Calculated properties

| Compound | Symmetry | System | Theory | Remark | Result |
|---|---|---|---|---|---|
| H2MnO2 | - | isolated sheet | r²SCAN | - | electron affinity 1.24 eV |
| Hf2TiTaO8 | P2 | - | PBEsol | doubtful | density of states within about 0.4 eV of the Fermi level 0.312 states/eV per atom; spin polarisation near the Fermi level 72.28 % |